Simulation summary

mercury zirconium nitride (HgZr4N3) (R-3m), (01-18) surface plane | DFT-r2SCAN | E_surf 1.4 J m-2
In24GeBi22Te (Pmm2), (001) surface | DFT-r2SCAN | energy of hydrogen adsorption with the regularized-restored SCAN (r²SCAN) functional -0.39 eV | energy of chlorine adsorption with the regularized-restored SCAN (r²SCAN) functional -1.00 eV | r2SCAN-calculated ΔΔE_ads(H − Cl) 0.61 eV